{"formula": "β-ZrF₄(100) + 1 ZrF₄ unit", "case": "reaction Zr* + 4 F* + 3 CH3OH(g) → ZrF(OCH3)3(g) + 3 HF(g) at the added Zr atom (originally bonded to 6 F), 1.54 nm² cell", "xc": "RPBE//r²SCAN+rVV10", "remark": "r2SCAN+rVV10 missed its lab check on which materials etch", "overall reaction energy per atom removed [eV]": 1.29}